We ran RPBE//rev-vdW-DF2 on CH3C/δ-Ni2Si(100), Ni-terminated surface (lattice constants c > a > b) (A = 1.05 nm²) (remark: not checked against measurements; lies above a mixture of thinner and denser layers in rev-vdW-DF2) and found that its mean formation energy per adsorbate at 3.8 per nm², against CH4(g) and H2(g) is 3.16 eV and its mean formation energy per adsorbate at 6.7 per nm², against CH4(g) and H2(g) is 3.20 eV.
We ran rev-vdW-DF2 on a layer of adsorbed N(CH3)2 on silicon-terminated Mo5Si3 (110) (A = 1.01 nm²) (remark: not checked against measurements; a forced packing, past saturation) and found that its adlayer energy of formation normalized per adsorbate, 7.0 adsorbates per nm², reference gases CH4, NH3 and H2 is 2.04 eV.
We ran optB88-vdW//rev-vdW-DF2 on the Cp-covered CoSi2(111) surface terminated by Si (A = 1.49 nm²) (remark: not checked against measurements) and found that its mean formation energy per adsorbate at 5.4 per nm², against CH4(g) and H2(g) is 6.02 eV.
When an adlayer of NH on Si-terminated NiSi2(111) (1.15 nm² cell) is calculated with rev-vdW-DF2 (remark: not checked against measurements; the surface itself rearranges; at best metastable in rev-vdW-DF2; lies above a mixture of thinner and denser layers in rev-vdW-DF2), the mean formation energy per adsorbate at 11.3 per nm², against NH3(g) and H2(g) is 0.20 eV.
When adsorbed layer of Cl atoms on Mo(110) (A = 1.12 nm²) is calculated with optB88-vdW//rev-vdW-DF2, the integral formation energy per adsorbate at 0.9 nm⁻², referred to gaseous Cl2 is -3.01 eV, the integral formation energy per adsorbate at 3.6 nm⁻², referred to gaseous Cl2 is -3.05 eV, the integral formation energy per adsorbate at 5.3 nm⁻², referred to gaseous Cl2 is -3.01 eV, the integral formation energy per adsorbate at 7.1 nm⁻², referred to gaseous Cl2 is -2.91 eV, the integral formation energy per adsorbate at 8.0 nm⁻², referred to gaseous Cl2 is -2.82 eV and the integral formation energy per adsorbate at 8.9 nm⁻², referred to gaseous Cl2 is -2.73 eV.
We ran rev-vdW-DF2 on adsorbed layer of Si atoms on Ru(10-15) (A = 1.35 nm²) and found that its mean formation energy per adsorbate at 14.8 per nm², against SiH4(g) and H2(g) is -1.26 eV.
When SiCl adsorbed on Ir(111) (A = 1.03 nm²) is calculated with RPBE//rev-vdW-DF2, the adlayer energy of formation normalized per adsorbate, 7.8 adsorbates per nm², reference gases SiH4, HCl and H2 is -2.10 eV, the adlayer energy of formation normalized per adsorbate, 8.7 adsorbates per nm², reference gases SiH4, HCl and H2 is -1.86 eV and the adlayer energy of formation normalized per adsorbate, 9.7 adsorbates per nm², reference gases SiH4, HCl and H2 is -1.57 eV.
When a layer of atomically adsorbed fluorine on the Si termination of ZrSi2(021) (axis convention c < a < b) (A = 0.92 nm²) is calculated with r2SCAN+rVV10//rev-vdW-DF2 (remark: not checked against measurements; the surface itself rearranges; lies above a mixture of thinner and denser layers in rev-vdW-DF2), the integral formation energy per adsorbate at 8.7 nm⁻², referred to gaseous F2 is -4.26 eV.
When adsorbed layer of H atoms on Pt(111) (A = 1.29 nm²) is calculated with RPBE//rev-vdW-DF2, the integral formation energy per adsorbate at 0.8 nm⁻², referred to gaseous H2 is -0.30 eV, the integral formation energy per adsorbate at 2.3 nm⁻², referred to gaseous H2 is -0.30 eV, the integral formation energy per adsorbate at 4.7 nm⁻², referred to gaseous H2 is -0.29 eV, the integral formation energy per adsorbate at 7.0 nm⁻², referred to gaseous H2 is -0.27 eV, the integral formation energy per adsorbate at 9.3 nm⁻², referred to gaseous H2 is -0.26 eV and the integral formation energy per adsorbate at 11.7 nm⁻², referred to gaseous H2 is -0.24 eV.
When an adlayer of MoCp on Mo/Si-terminated tetragonal MoSi2(110) (A = 1.61 nm²) is calculated with r2SCAN+rVV10//rev-vdW-DF2 (remark: not checked against measurements; at best metastable in rev-vdW-DF2; a forced packing, past saturation), the ΔEf per adsorbate at 5.6 nm^-2 vs. Mo(s), CH4(g), H2(g), mean is 6.79 eV.
When CH3O adsorbed on Al/Rh-terminated RhAl(110) (A = 1.01 nm²) is calculated with optB88-vdW//rev-vdW-DF2 (remark: not checked against measurements; the surface itself rearranges; at best metastable in rev-vdW-DF2; may be far too high, as forms that rebuild the surface were set aside), the adlayer energy of formation normalized per adsorbate, 12.9 adsorbates per nm², reference gases CH4, H2O and H2 is 0.81 eV.
We ran rev-vdW-DF2 on adsorbed CN on the Si-terminated (112) surface of tetragonal WSi2 (A = 1.24 nm²) (remark: not checked against measurements; the surface itself rearranges) and found that its adlayer energy of formation normalized per adsorbate, 4.8 adsorbates per nm², reference gases CH4, NH3 and H2 is 2.45 eV and its adlayer energy of formation normalized per adsorbate, 9.6 adsorbates per nm², reference gases CH4, NH3 and H2 is 2.69 eV.